Simulation summary

Calculations on TiGeTe4 (Cmc2_1) with r²SCAN+rVV10+SOC (remark: doubtful: the gap is so narrow that the bands may be inverted) yield a hole eff. mass (directional harmonic avg.) of 0.360 m₀.
Calculations on Cd4AsSe2I (I-4) with GGA-PBEsol yield a hole eff. mass (directional harmonic avg.) of 0.132 m₀.
Calculations on InCs3Br4 (I4/mmm) with r²SCAN-L yield a hole eff. mass (directional harmonic avg.) of 0.733 m₀.
With PBEsol+D3(BJ), we obtain for MgZn3SeTe3 (Pmm2) (remark: doubtful) a hole eff. mass (directional harmonic avg.) of 0.242 m₀.
With r²SCAN, we obtain for Cu4Mg2SiGeSe3S5 (Cm) a hole eff. mass (directional harmonic avg.) of 0.557 m₀ and an enthalpy of mixing ΔH_mix from the Amm2 end members Cu4Mg2SiGeS8 and Cu4Mg2SiGeSe8 of 5.658 meV atom⁻¹.
Calculations on MgRaSbH (P3m1) with HSE yield a hole eff. mass (directional harmonic avg.) of 0.428 m₀.
With r²SCAN, we obtain for Cu4Ac4O4Se3S (I4mm) a hole eff. mass (directional harmonic avg.) of 0.692 m₀ and an enthalpy of mixing ΔH_mix from the P4/nmm end members AcCuOS and AcCuOSe of -1.238 meV atom⁻¹.
Calculations on germanium diarsenide (GeAs2) (Pbam) with r²SCAN+D3(BJ) yield a hole eff. mass (directional harmonic avg.) of 0.410 m₀.
Calculations on a sheet of In2Po5 (C2/m) (1 layer) with r²SCAN+D4 yield a hole eff. mass (directional harmonic avg.) of 0.945 m₀.
Calculations on a sheet of InGaSSe (P3m1) (2 layers) with rVV10 yield a hole eff. mass (directional harmonic avg.) of 1.882 m₀.
With rev-vdW-DF2, we obtain for MoO3-II (P21/m) (remark: doubtful) a hole eff. mass (directional harmonic avg.) of 1.743 m₀.
Calculations on double perovskite PtLa2MgO6 with r²SCAN+D3(BJ)-ATM yield a hole eff. mass (directional harmonic avg.) of 2.036 m₀.
With rMS-RPBEl, we obtain for In3AsS3 (Cm) a hole eff. mass (directional harmonic avg.) of 0.650 m₀.
Calculations on RbCl2F (Cm) with GAM (remark: doubtful) yield a hole eff. mass (directional harmonic avg.) of 4.311 m₀.
With r²SCAN+D3(BJ)-ATM+SOC, we obtain for a sheet of InS (R-3m) (2 layers) a hole eff. mass (directional harmonic avg.) of 4.990 m₀.
With TASK, we obtain for GaAlSSe2 (Cc) a hole eff. mass (directional harmonic avg.) of 1.256 m₀.